Simulation summary

AgZn$_{3}$InS$_{5}$ (P1) was studied in G0W0@r²SCAN, where its calculated electronic energy gap E$_{g}$ in the G0W0 approximation equals 2.63 eV.
Within DD-RSH-CAM with spin-orbit coupling, K$_{2}$In$_{2}$B$_{2}$P$_{4}$O$_{16}$(OH)$_{2}$ (P$\bar{1}$) is found to have a calculated DD-RSH-CAM minimum direct gap minus fundamental gap of 0.00 eV.